formula & system & theory & remark & ΔEf(added O), O2 reference at 0 K, uncorrected [eV] \\
\hline
polar Pca2_1 Hf0.5Zr0.5O2(001) slab between the (110) faces of two molybdenum electrodes shorted together & t = 8 cation planes, ordered alloy, bcc Mo lattice-matched to the film by strain, abrupt single-domain model, P counted from cubic fluorite and pointing bottom to top, interstitial O between planes 4 and 5 (cation planes, from the bottom), one per 79 Å² of interface, uncharged cell & PBEsol with a finer k-mesh on r2SCAN+rVV10 geometries & not checked against measurements & 1.27 \\